DFT results

crystal & system & functional & remark & result \\
\hline
the gas-phase insertion SiF4 + SiCl2 → SiCl2FSiF3 & - & ωB97X-D3(BJ) & - & length of the reacting Si–F bond in the first reactant 1.57 Å; Mayer bond order (MBO) of the reactive Si–F bond in the first reactant 1.20; first reactant's Hirshfeld charge on silicon 0.69 e \\
amorphous oxide of In and Ga in the atomic ratio 1:2 & H atom (neighbours In at 1.75 Å (which has 5 O), In at 1.98 Å (4 O); nearest O at 2.38 and 2.54 Å) at interstitial H (charge -1; as H on metal; nearest metals In at 1.8 Å, In at 2.0 Å, Ga at 2.8 Å, In at 3.0 Å and In at 3.6 Å) & HSE06 on r2SCAN geometries & such values missed their lab check, which had only other elements; a learned potential made the glass; usually not the lowest form at this charge; includes a lasting rearrangement of the glass & C_Q(²H) 0.082 MHz; ηQ 0.12 \\